First-principles data

Calculations on a surface Mo atom (bonded to 10 Mo, and to F of the adsorbate; level with the adsorbate-free surface's top heavy atom; one of 6 alike) beside reacted XeF2 (split into Xe (on Mo) and 2 × F (on Mo)) on bare (110)-oriented molybdenum surface (coverage 0.89 per nm²) with r²SCAN on r²SCAN+rVV10 geometries (remark: other products may be lower) yield a Bader charge of Mo (ground state) of 0.13 e and a Bader charge of Mo (with the core hole, counting its charge) of -0.28 e.